Simulation summary

Formula	Symmetry	Theory	Result	experiment
Ga3K	I-4m2, #119	DFT (r2SCAN)	maximum phonon frequency 286 cm^-1; highest LO phonon frequency at Γ 285 cm^-1; mean vibrational frequency 130 cm^-1; Θ_D from the first moment of the phonon DOS 249 K; largest frequency gap in the phonon band structure 26 cm^-1; zero-point energy 24.1 meV/atom	-
GaMoO6Sn	P42nm, #102	r2SCAN+U	maximum phonon frequency 810 cm^-1; mean vibrational frequency 390 cm^-1; Θ_D from the first moment of the phonon DOS 748 K; largest frequency gap in the phonon band structure 8 cm^-1; zero-point energy 72.5 meV/atom; mass-specific isochoric heat capacity at 298 K 0.434 J/(g K)	-
AuAlCr4S8	F-43m	DFT (r2SCAN)	maximum phonon frequency 427 cm^-1; highest LO phonon frequency at Γ 419 cm^-1; mean vibrational frequency 252 cm^-1; Θ_D from the first moment of the phonon DOS 483 K; largest frequency gap in the phonon band structure 13 cm^-1; zero-point energy 46.8 meV/atom	-
Na2PtS2	Cmc21, #36	DFT (r2SCAN)	maximum phonon frequency 357 cm^-1; highest LO phonon frequency at Γ 357 cm^-1; mean vibrational frequency 185 cm^-1; Θ_D from the first moment of the phonon DOS 355 K; largest frequency gap in the phonon band structure 28 cm^-1; zero-point energy 34.4 meV/atom	-
orthorhombic CaO3V	-	r2SCAN+U	maximum phonon frequency 775 cm^-1; mean vibrational frequency 348 cm^-1; Θ_D from the first moment of the phonon DOS 669 K; largest frequency gap in the phonon band structure 96 cm^-1; zero-point energy 64.8 meV/atom; mass-specific isochoric heat capacity at 298 K 0.699 J/(g K)	Debye temperature = 368 K
ClGaTe	Pnnm, #58	r2SCAN+rVV10	maximum phonon frequency 380 cm^-1; highest LO phonon frequency at Γ 380 cm^-1; mean vibrational frequency 148 cm^-1; Θ_D from the first moment of the phonon DOS 285 K; largest frequency gap in the phonon band structure 110 cm^-1; zero-point energy 27.6 meV/atom	-
Ge12Ni19	C2, #5	DFT (r2SCAN)	maximum phonon frequency 326 cm^-1; mean vibrational frequency 180 cm^-1; Θ_D from the first moment of the phonon DOS 345 K; largest frequency gap in the phonon band structure 0 cm^-1; zero-point energy 33.5 meV/atom; mass-specific isochoric heat capacity at 298 K 0.362 J/(g K)	-
Li2GaAlSe4	I-4	DFT (r2SCAN)	maximum phonon frequency 401 cm^-1; highest LO phonon frequency at Γ 401 cm^-1; mean vibrational frequency 212 cm^-1; Θ_D from the first moment of the phonon DOS 407 K; largest frequency gap in the phonon band structure 54 cm^-1; zero-point energy 39.4 meV/atom	-
CrO(OH)	Pmn21	r2SCAN+U	maximum phonon frequency 2682 cm^-1; highest LO phonon frequency at Γ 2682 cm^-1; mean vibrational frequency 727 cm^-1; Θ_D from the first moment of the phonon DOS 1394 K; largest frequency gap in the phonon band structure 1053 cm^-1; zero-point energy 135.2 meV/atom	-
Mg2ZnN2	I4/mmm	DFT (r2SCAN)	maximum phonon frequency 823 cm^-1; highest LO phonon frequency at Γ 823 cm^-1; mean vibrational frequency 351 cm^-1; Θ_D from the first moment of the phonon DOS 673 K; largest frequency gap in the phonon band structure 101 cm^-1; zero-point energy 65.3 meV/atom	-
BBaF2InO3	P63/m, #176	DFT (r2SCAN)	maximum phonon frequency 1354 cm^-1; highest LO phonon frequency at Γ 1354 cm^-1; mean vibrational frequency 390 cm^-1; Θ_D from the first moment of the phonon DOS 749 K; largest frequency gap in the phonon band structure 337 cm^-1; zero-point energy 72.6 meV/atom	-
Ba3P6Si4	P21/m, #11	DFT (r2SCAN)	maximum phonon frequency 502 cm^-1; highest LO phonon frequency at Γ 502 cm^-1; mean vibrational frequency 240 cm^-1; Θ_D from the first moment of the phonon DOS 460 K; largest frequency gap in the phonon band structure 23 cm^-1; zero-point energy 44.6 meV/atom	-